First-principles data

HSE06 gives the Fe-Be pair (FeGa–BeGa) in α-gallium nitride (charge -1, spin 5/2, about C1 symmetry, nucleus: Ga with 4 N at 1.93 to 1.97 Å, 3.12 Å from the atom with the most spin, mean of 2 alike) (remark: the isotropic part lacks core polarization) a ⁶⁹Ga isotropic hyperfine coupling of 9.00 MHz and an axial hyperfine coupling constant b of ⁶⁹Ga (with A∥ = a + 2b) of 1.08 MHz.
PBEsol on HSE06 geometries predicts that the Zn-Zn pair (ZnGa–ZnGa) in beta-gallium(III) oxide (charge -1, spin 1/2, on the Ga site with 4 O at a mean 1.84 Å and the Ga site with 4 O at a mean 1.84 Å, about Cs symmetry, nucleus: Ga with 4 O at 1.83 to 1.86 Å, 3.28 Å from the atom with the most spin, mean of 2 alike) (remark: the isotropic part lacks core polarization) has a ⁶⁹Ga isotropic hyperfine coupling of -17.1 MHz and an axial hyperfine coupling constant b of ⁶⁹Ga (with A∥ = a + 2b) of 0.62 MHz.
r2SCAN on HSE06 geometries predicts that Ga-site W (WGa) in cubic gallium arsenide (charge +1, spin 1, about Td symmetry, nucleus: Ga with 4 As at 2.45 to 2.49 Å, 4.04 Å from the atom with the most spin, mean of 12 alike) (remark: the isotropic part lacks core polarization; in a test radical the isotropic part was over 25% off the all-electron value) has a ⁶⁹Ga isotropic hyperfine coupling of 56.2 MHz and an axial hyperfine coupling constant b of ⁶⁹Ga (with A∥ = a + 2b) of 3.48 MHz.
DD-PBE0 on HSE06 geometries gives the vacancy-Cd pair (VP–CdGa) in zinc-blende gallium phosphide (F-43m) (charge +1, spin 1/2, about Cs symmetry, nucleus: Ga with 3 P at 2.32 Å, with the most spin, mean of 2 alike) (remark: this charge is never the stable one; the isotropic part lacks core polarization) a ⁶⁹Ga isotropic hyperfine coupling of 79.2 MHz and an axial hyperfine coupling constant b of ⁶⁹Ga (with A∥ = a + 2b) of 33.1 MHz.
r2SCAN on HSE06 geometries gives the Ni-Ga pair (Ni_i–Ga_Si) in c-silicon (charge 0, spin 1/2, about Cs symmetry, nucleus: Ga with 4 Si at 2.36 to 2.55 Å and 1 Ni at 2.37 Å, part of the defect, 2.37 Å from the atom with the most spin) (remark: the isotropic part lacks core polarization; in a test radical the isotropic part was over 25% off the all-electron value) a ⁶⁹Ga isotropic hyperfine coupling of -3.88 MHz and an axial hyperfine coupling constant b of ⁶⁹Ga (with A∥ = a + 2b) of 33.0 MHz.
PBEsol on HSE06 geometries gives the N-Ga pair (NO–GaAl) in theta-aluminum oxide (charge 0, spin 1/2, on the Al site with 4 O at a mean 1.77 Å and the O site with 3 Al at a mean 1.79 Å, about C1 symmetry, nucleus: Ga with 3 O at 1.82 to 1.86 Å and 1 N at 1.85 Å, part of the defect, 1.85 Å from the atom with the most spin) (remark: the isotropic part lacks core polarization) a ⁶⁹Ga isotropic hyperfine coupling of -121 MHz and an axial hyperfine coupling constant b of ⁶⁹Ga (with A∥ = a + 2b) of 3.41 MHz.